Computed values

Crystal	System	Functional	Remark	Result
O(2×1)/Mo(110) with threefold-hollow adsorption at θ_O = 0.5	O atom (bonded to H and C; donating an H bond to O) of intact adsorbed acetic acid, coverage 0.89 per nm²	r²SCAN on r²SCAN+rVV10 geometries	-	Bader charge of O (ground state) -1.21 e; Bader charge of O (with the core hole, counting its charge) -0.73 e; adsorbate's gain of Bader electrons with the core hole (which overstates the charge transfer) 0.65
TiO2 (rutile)	(110) film strained 25% of the way to the lattice of SnO2, space group Imma, the ideal rutile cell's axes a ≤ b	r²SCAN+rVV10	this method missed its lab check; functionals disagree on whether it's polar; its symmetry isn't settled; r2SCAN+rVV10 missed a lab check of how strain shifts anatase's soft mode; undoped rutile TiO2 comes out much too soft	soft-mode frequency along a 123 cm-1; soft-mode frequency along b 123 cm-1; soft-mode frequency along c 18 cm-1; soft-mode share of the ionic permittivity along a 0.44; soft-mode share of the ionic permittivity along b 0.44; soft-mode share of the ionic permittivity along c 0.83
an adlayer of PF3 on Si-terminated MnP-type RhSi(011) (axes b < a < c)	1.58 nm² cell	harmonic free energies on r²SCAN+rVV10//rev-vdW-DF2	not checked against measurements; rough, and ignores reactions	equilibrium coverage (200 °C, under 10 Pa of PF3) 2.5 per nm²; equilibrium coverage (300 °C, under 10 Pa of PF3) 0.0 per nm²; equilibrium coverage (400 °C, under 10 Pa of PF3) 0.0 per nm²
gas-phase reaction SnH(NMe2)3 → SnH(NMe2)2 + NMe2	-	ωB97M(2)//PBE0-D3(BJ)	not checked against measurements	bond dissociation enthalpy at 298 K 255.9 kJ/mol